Crystal	Space group	System	Theory	Remark	K (= Z*$_{w}$·ρ, j ∥ jump direction, negative along the electron flow) [μΩ-cm]
elemental ruthenium	P6$_{3}$/mmc, hexagonal	Mg solute–vacancy exchange jump into a neighboring Ru site, d = 2.7 Å, Δ(x, y, z) = (1, 1, 0) in fractional coordinates	r2SCAN + a wind-force scattering model	this method missed its lab check; its sign is often wrong in transition metals	35
elemental rhodium	Fm$\bar{3}$m, cubic	Ir solute–vacancy exchange jump into a neighboring Rh site, d = 2.69 Å, Δ(x, y, z) = (0, 0.5, 0.5) in fractional coordinates	r2SCAN + a wind-force scattering model	this method missed its lab check; the calculated sign isn't robust; its sign is often wrong in transition metals	0.000